{"compound": "PtSTe", "space_group": "Pm", "system": "Sb(Te) (site 1 of 4), 1 out of 8", "method": "rVV10", "density of states within about 0.4 eV of the Fermi level [states/eV per atom]": 0.325}
{"compound": "NbWMo14", "space_group": "P4/mmm", "system": "neutral Mo vacancy (site 5 of 5), 32-atom cell", "method": "DFT-r2SCAN", "density of states within about 0.4 eV of the Fermi level [states/eV per atom]": 0.553}
{"compound": "Pt3S2Se2Te2", "space_group": "P3m1", "method": "HSE06+D3(BJ)", "density of states within about 0.4 eV of the Fermi level [states/eV per atom]": 0.251}
{"compound": "TiHf2TaSe8", "space_group": "P2/m", "system": "Bi(Hf) (site 1 of 2), 1 out of 4", "method": "rVV10", "density of states within about 0.4 eV of the Fermi level [states/eV per atom]": 0.519}
{"compound": "Ca2AgSi3", "space_group": "Fmmm", "system": "Pd substituting for Ag, 1 in 4", "method": "DFT-PBEsol", "density of states within about 0.4 eV of the Fermi level [states/eV per atom]": 0.265}
{"compound": "Ti2W2AlC3", "space_group": "P-6m2", "method": "DFT-r2SCAN", "density of states within about 0.4 eV of the Fermi level [states/eV per atom]": 0.495}
{"compound": "Ca2LaCu4Si4", "space_group": "Immm", "system": "Cu(Si)[0] (3-fold site), supercell size: 33 atoms", "method": "HISS", "density of states within about 0.4 eV of the Fermi level [states/eV per atom]": 0.315}
{"compound": "Pd2BiO4", "space_group": "P-1", "system": "In(Bi), 1 out of 4", "method": "DFT (LDA)", "density of states within about 0.4 eV of the Fermi level [states/eV per atom]": 0.226}
{"compound": "IrCoGa2", "space_group": "P4/mmm", "system": "Cu(Co), 1 out of 8", "method": "DFT-PBEsol", "density of states within about 0.4 eV of the Fermi level [states/eV per atom]": 0.441, "largest spin moment on one atom [μB]": 0.000}
{"compound": "Ti5CrC2N4", "space_group": "P1", "system": "neutral H interstitial, 24-atom cell", "method": "optPBE-vdW", "density of states within about 0.4 eV of the Fermi level [states/eV per atom]": 0.397, "spin polarisation near the Fermi level [%]": 0.15, "net spin moment of the cell [μB]": 3.456, "largest spin moment on one atom [μB]": 1.948}
{"compound": "NpOSe", "space_group": "P4/nmm", "system": "P(Se), 1 out of 8", "method": "LDA+U", "remark": "doubtful", "density of states within about 0.4 eV of the Fermi level [states/eV per atom]": 0.448, "spin polarisation near the Fermi level [%]": 31.27}
{"compound": "TaNb3W3Mo", "space_group": "R3m", "system": "Hf(Ta), 1 out of 4", "method": "DFT-r2SCAN", "density of states within about 0.4 eV of the Fermi level [states/eV per atom]": 0.757}